MgCdTe2 [C2/m] by DFT (LDA) => N(E) within ~0.2 eV of E_F 0.309 states/eV per atom